Sc3N2S (space group P-3m1, trigonal), spin-orbit: if heavy by phonons alone in r2SCAN, at 300 K => phonon-limited electrical resistivity at 300 K 16.11 μΩ cm, electron λ_mfp (300 K, r2SCAN, any SOC correction applied) 13.3 nm
PrPd4Ag (space group P4/mmm, tetragonal), spin-orbit: if heavy by phonons alone in r2SCAN, at 300 K => phonon-limited electrical resistivity at 300 K 20.23 μΩ cm, electron λ_mfp (300 K, r2SCAN, any SOC correction applied) 12.5 nm
ScHf2N3 (space group Immm), spin-orbit: if heavy by the Boltzmann equation for a metal (on r2SCAN's electron-phonon coupling, with PBEsol's spin-orbit correction) => phonon-limited electrical resistivity at 300 K 12.22 μΩ cm, lowest principal value of ρe-ph at 300 K from r2SCAN with any correction for spin-orbit interaction 11.36 μΩ cm, resistivity anisotropy ρ_max/ρ_min (r2SCAN, with any spin-orbit correction) 1.25, electron λ_mfp (300 K, r2SCAN, any SOC correction applied) 7.9 nm, τ_Drude (300 K, r2SCAN, SOC-corrected where applicable) 7.4 fs, r2SCAN resistivity of a square wire of width 8 nm at 300 K, including any spin-orbit correction 19.3 μΩ cm
GdIn3 (space group Pm-3m, cubic) by phonons alone in PBEsol, with the spins held in order, at 300 K => phonon-limited electrical resistivity at 300 K 14.17 μΩ cm
Li3MgZn (space group R3m), spin-orbit: if heavy by phonons alone in r2SCAN, at 300 K => phonon-limited electrical resistivity at 300 K 14.61 μΩ cm, electron λ_mfp (300 K, r2SCAN, any SOC correction applied) 8.1 nm
Ti8Al (space group Cmcm, orthorhombic), spin-orbit: if heavy by phonons alone in r2SCAN, at 300 K => phonon-limited electrical resistivity at 300 K 117.58 μΩ cm, electron λ_mfp (300 K, r2SCAN, any SOC correction applied) 2.0 nm
Nd2Zn2Ga3 (space group Cmcm, orthorhombic), spin-orbit: if heavy by phonons alone in r2SCAN, at 300 K => phonon-limited electrical resistivity at 300 K 36.08 μΩ cm, electron λ_mfp (300 K, r2SCAN, any SOC correction applied) 4.5 nm
Sc2RhGa (space group Fm-3m, cubic), spin-orbit: if heavy by phonons alone in r2SCAN, at 300 K => phonon-limited electrical resistivity at 300 K 24.63 μΩ cm, electron λ_mfp (300 K, r2SCAN, any SOC correction applied) 4.6 nm
Sc2TiN3 (space group Immm), spin-orbit: if heavy by phonons alone in r2SCAN, at 300 K => phonon-limited electrical resistivity at 300 K 17.35 μΩ cm, electron λ_mfp (300 K, r2SCAN, any SOC correction applied) 8.0 nm
MgNi2Sn2 (space group P-3m1), spin-orbit: if heavy by the Boltzmann equation for a metal (on r2SCAN's electron-phonon coupling, with PBEsol's spin-orbit correction) => phonon-limited electrical resistivity at 300 K 8.71 μΩ cm, lowest principal value of ρe-ph at 300 K from r2SCAN with any correction for spin-orbit interaction 6.21 μΩ cm, resistivity anisotropy ρ_max/ρ_min (r2SCAN, with any spin-orbit correction) 1.76, electron λ_mfp (300 K, r2SCAN, any SOC correction applied) 23.3 nm, τ_Drude (300 K, r2SCAN, SOC-corrected where applicable) 27.7 fs, r2SCAN resistivity of a square wire of width 8 nm at 300 K, including any spin-orbit correction 16.9 μΩ cm
cubic Laves phase HfFe2 by phonons alone in PBEsol, with the spins held in order, at 300 K => phonon-limited electrical resistivity at 300 K 19.90 μΩ cm, phonon-limited electron mean free path at 300 K 6.0 nm
ScZnIn (space group P-62m, hexagonal), spin-orbit: if heavy by phonons alone in r2SCAN, at 300 K => phonon-limited electrical resistivity at 300 K 26.92 μΩ cm, electron λ_mfp (300 K, r2SCAN, any SOC correction applied) 20.6 nm
Fe4Ni5 (space group I4/mmm, tetragonal) by phonons alone in PBEsol, with the spins held in order, at 300 K => phonon-limited electrical resistivity at 300 K 2.83 μΩ cm, phonon-limited electron mean free path at 300 K 48.6 nm
CoCuAl3 (space group P3m1, trigonal), spin-orbit: if heavy by phonons alone in r2SCAN, at 300 K => phonon-limited electrical resistivity at 300 K 6.63 μΩ cm, electron λ_mfp (300 K, r2SCAN, any SOC correction applied) 25.4 nm
Li3CaGa2 (space group Cmcm, orthorhombic), spin-orbit: if heavy by phonons alone in r2SCAN, at 300 K => phonon-limited electrical resistivity at 300 K 41.30 μΩ cm, electron λ_mfp (300 K, r2SCAN, any SOC correction applied) 4.5 nm
ScZr4N4 (space group C2/m, monoclinic), spin-orbit: if heavy by phonons alone in r2SCAN, at 300 K => phonon-limited electrical resistivity at 300 K 39.90 μΩ cm, electron λ_mfp (300 K, r2SCAN, any SOC correction applied) 4.3 nm